Simulation summary

amorphous InGaZnO4 of low density (4.75 g/cm³), Zn atom (bonded to 4 O at 1.92 to 2.00 Å), defect-free, quenched sample 4 by LAK on r2SCAN geometries (remark: such values missed their lab check; a learned potential made the glass) => quadrupole coupling C_Q of ⁶⁷Zn -18.7 MHz